Computed values

Formula; Space group; Case; Theory; Calculated band gap [eV]
Nb2WMo3 (010); Cmmm; 13.5 Å film; HSE06 hybrid DFT; 0.0
RbNa2Bi; Pmmn; -; HSE06 hybrid DFT; 0.2
Ag2HgGeSSe3 (010); Cm; 8.3 Å film; MS-B86bl; 1.6
Pt4ZnCd2Al; Fmm2; -; r2SCAN+SOC; 0.0
Pd5Ni7; C2/m; -; r2SCAN meta-GGA; 0.0
molybdenum(III) oxide; R-3c; -; PBEsol+DMFT; 0.0
Cs2GeCl4Br2 (101); I4/mmm; 11.9 Å film; r2SCAN meta-GGA; 2.1
B4CO4; I-4; -; DFT-LDA; 5.3